First-principles data

formula  symmetry  method  remark  result
tetragonal intermetallic RuGa3  P4_2/mnm  r2SCAN + SOC  The undoped crystal's own electrons and holes change the coefficient by 10 μV/K or more up to 10¹⁸ per cm³ at 600 K and up to 10¹⁹ at 900 K, and the second set's often at heavier doping and lower temperature too. Those values hang on the gap, and on giving electrons and holes the same relaxation time. HSE06 gives these bands a gap of 0.80 eV  300 K intrinsic carrier concentration 3.8e+14 cm⁻³; 600 K intrinsic carrier concentration 4.4e+17 cm⁻³; 900 K intrinsic carrier concentration 7.3e+18 cm⁻³
AgNO2  Imm2  r2SCAN + SOC  The undoped crystal's own electrons and holes change the coefficient by 10 μV/K or more up to 10¹⁸ per cm³ at 900 K, and the second set's often at heavier doping and lower temperature too. Those values hang on the gap, and on giving electrons and holes the same relaxation time. r2SCAN usually makes a gap too narrow. HSE06 gives these bands a gap of 2.65 eV  900 K intrinsic carrier concentration 1.5e+17 cm⁻³
LaOSe  Cmce  HSE06 + SOC  -  900 K intrinsic carrier concentration 5.4e+16 cm⁻³
monoclinic BiRbSiS4  P2_1/c  r2SCAN + SOC  -  900 K intrinsic carrier concentration 4.9e+15 cm⁻³
tetragonal barium zirconium titanium nitride Ba2ZrTiN4  P4mm  r2SCAN + SOC  The undoped crystal's own electrons and holes change the coefficient by 10 μV/K or more up to 10¹⁸ per cm³ at 900 K, and the second set's often at heavier doping and lower temperature too. Those values hang on the gap, and on giving electrons and holes the same relaxation time. r2SCAN usually makes a gap too narrow. HSE06 gives these bands a gap of 1.86 eV  600 K intrinsic carrier concentration 1.7e+15 cm⁻³; 900 K intrinsic carrier concentration 1.3e+17 cm⁻³
monoclinic SbS2  C2/m  r2SCAN + SOC  The undoped crystal's own electrons and holes change the coefficient by 10 μV/K or more up to 10¹⁹ per cm³ at 900 K, and the second set's often at heavier doping and lower temperature too. Those values hang on the gap, and on giving electrons and holes the same relaxation time. r2SCAN usually makes a gap too narrow. HSE06 gives these bands a gap of 1.34 eV  600 K intrinsic carrier concentration 1.5e+16 cm⁻³; 900 K intrinsic carrier concentration 7.2e+17 cm⁻³
rhombohedral InCdPS  R3m  HSE06 + SOC  -  900 K intrinsic carrier concentration 1.3e+15 cm⁻³
Hg3ZnS4  P-43m  r2SCAN + SOC  The undoped crystal's own electrons and holes change the coefficient by 10 μV/K or more up to 10¹⁹ per cm³ at 600 K and up to 10¹⁹ at 900 K, and the second set's often at heavier doping and lower temperature too. Those values, of which some even have their sign reversed, hang on the gap, and on giving electrons and holes the same relaxation time. r2SCAN usually makes a gap too narrow. HSE06 gives these bands a gap of 1.04 eV  300 K intrinsic carrier concentration 1.9e+15 cm⁻³; 600 K intrinsic carrier concentration 3.1e+17 cm⁻³; 900 K intrinsic carrier concentration 2.3e+18 cm⁻³
tetragonal Cd2TeSe  P-4m2  HSE06 + SOC  -  600 K intrinsic carrier concentration 2.1e+14 cm⁻³; 900 K intrinsic carrier concentration 1.6e+16 cm⁻³
rhombohedral indium aluminum antimonide InAlSb2  R3m  HSE06 + SOC  -  600 K intrinsic carrier concentration 1.4e+15 cm⁻³; 900 K intrinsic carrier concentration 7.6e+16 cm⁻³
CaAg2SiTe4  I-42m  r2SCAN + SOC  -  900 K intrinsic carrier concentration 1.7e+16 cm⁻³
WO3  P4/nmm  r2SCAN + SOC  The undoped crystal's own electrons and holes change the coefficient by 10 μV/K or more up to 10¹⁸ per cm³ at 600 K and up to 10¹⁹ at 900 K, and the second set's often at heavier doping and lower temperature too. Those values, of which some even have their sign reversed, hang on the gap, and on giving electrons and holes the same relaxation time. r2SCAN usually makes a gap too narrow. HSE06 gives these bands a gap of 1.70 eV  600 K intrinsic carrier concentration 3.5e+16 cm⁻³; 900 K intrinsic carrier concentration 1e+18 cm⁻³
ruarsite (RuAsS)  P2_1/c  r2SCAN + SOC  The undoped crystal's own electrons and holes change the coefficient by 10 μV/K or more up to 10¹⁹ per cm³ at 900 K, and the second set's often at heavier doping and lower temperature too. Those values hang on the gap, and on giving electrons and holes the same relaxation time. r2SCAN usually makes a gap too narrow. HSE06 gives these bands a gap of 1.51 eV  600 K intrinsic carrier concentration 2.1e+16 cm⁻³; 900 K intrinsic carrier concentration 1.3e+18 cm⁻³
cubic AgBa4Sb3O12  Im-3m  r2SCAN + SOC  The undoped crystal's own electrons and holes change the coefficient by 10 μV/K or more up to 10¹⁹ per cm³ at 600 K and up to 10²⁰ at 900 K, and the second set's often at heavier doping and lower temperature too. Those values, of which some even have their sign reversed, hang on the gap, and on giving electrons and holes the same relaxation time. r2SCAN usually makes a gap too narrow. HSE06 gives these bands a gap of 1.23 eV  300 K intrinsic carrier concentration 8e+15 cm⁻³; 600 K intrinsic carrier concentration 1.2e+18 cm⁻³; 900 K intrinsic carrier concentration 8.3e+18 cm⁻³
BaCaTe2  R-3m  r2SCAN + SOC  -  900 K intrinsic carrier concentration 4.1e+15 cm⁻³
orthorhombic Ag2PdCl4 (silver tetrachloropalladate(II))  Cmce  r2SCAN + SOC  The undoped crystal's own electrons and holes change the coefficient by 10 μV/K or more up to 10¹⁸ per cm³ at 900 K, and the second set's often at heavier doping and lower temperature too. Those values hang on the gap, and on giving electrons and holes the same relaxation time. r2SCAN usually makes a gap too narrow. HSE06 gives these bands a gap of 2.32 eV  600 K intrinsic carrier concentration 8.9e+15 cm⁻³; 900 K intrinsic carrier concentration 7.3e+17 cm⁻³
orthorhombic lithium lanthanum copper oxide LiLa4CuO8  Cmmm  r2SCAN + SOC  The undoped crystal's own electrons and holes change the coefficient by 10 μV/K or more up to 10¹⁹ per cm³ at 900 K, and the second set's often at heavier doping and lower temperature too. Those values hang on the gap, and on giving electrons and holes the same relaxation time. r2SCAN usually makes a gap too narrow. HSE06 gives these bands a gap of 2.64 eV  600 K intrinsic carrier concentration 1.2e+16 cm⁻³; 900 K intrinsic carrier concentration 7.8e+17 cm⁻³
rhombohedral potassium copper antimonide K5CuSb2  R-3m  HSE06 + SOC  -  900 K intrinsic carrier concentration 1.3e+16 cm⁻³
monoclinic TeS2 (tellurium disulfide)  C2  r2SCAN + SOC  -  600 K intrinsic carrier concentration 5.7e+14 cm⁻³; 900 K intrinsic carrier concentration 7e+16 cm⁻³
Ag2TeSe  Cm  HSE06 + SOC  -  300 K intrinsic carrier concentration 3.6e+20 cm⁻³; 600 K intrinsic carrier concentration 3.8e+20 cm⁻³; 900 K intrinsic carrier concentration 4.2e+20 cm⁻³
Ag2Zn2TeO6  C2/m  r2SCAN + SOC  The undoped crystal's own electrons and holes change the coefficient by 10 μV/K or more up to 10¹⁸ per cm³ at 900 K, and the second set's often at heavier doping and lower temperature too. Those values hang on the gap, and on giving electrons and holes the same relaxation time. r2SCAN usually makes a gap too narrow. HSE06 gives these bands a gap of 2.12 eV  600 K intrinsic carrier concentration 2.1e+15 cm⁻³; 900 K intrinsic carrier concentration 1.4e+17 cm⁻³
pyrite-type silicon diphosphide  Pa-3  r2SCAN + SOC  The undoped crystal's own electrons and holes change the coefficient by 10 μV/K or more up to 10²¹ per cm³ at 300 K, up to 10²¹ at 600 K and up to 10²¹ at 900 K, and the second set's often at heavier doping and lower temperature too. Those values hang on the overlap, and on giving electrons and holes the same relaxation time. r2SCAN can close a real gap. HSE06 gives these bands no gap  300 K intrinsic carrier concentration 7.5e+20 cm⁻³; 600 K intrinsic carrier concentration 7.7e+20 cm⁻³; 900 K intrinsic carrier concentration 8.1e+20 cm⁻³
arsenopyrite-type RuSbTe  -  r2SCAN + SOC  The undoped crystal's own electrons and holes change the coefficient by 10 μV/K or more up to 10¹⁸ per cm³ at 600 K and up to 10¹⁹ at 900 K, and the second set's often at heavier doping and lower temperature too. Those values hang on the gap, and on giving electrons and holes the same relaxation time. r2SCAN usually makes a gap too narrow. HSE06 gives these bands a gap of 1.05 eV  600 K intrinsic carrier concentration 3e+17 cm⁻³; 900 K intrinsic carrier concentration 5.9e+18 cm⁻³
orthorhombic sodium ytterbium cadmium antimonide Na2YbCdSb2  Pmc2_1  r2SCAN + SOC  The undoped crystal's own electrons and holes change the coefficient by 10 μV/K or more up to 10²¹ per cm³ at 300 K, up to 10²¹ at 600 K and up to 10²¹ at 900 K, and the second set's often at heavier doping and lower temperature too. Those values, of which some even have their sign reversed, hang on the overlap, and on giving electrons and holes the same relaxation time. r2SCAN can close a real gap. HSE06 gives these bands a gap of 0.68 eV; The holes are so heavy that they may hop rather than move in bands, which the calculation assumes  300 K intrinsic carrier concentration 1.9e+20 cm⁻³; 600 K intrinsic carrier concentration 5.5e+20 cm⁻³; 900 K intrinsic carrier concentration 1e+21 cm⁻³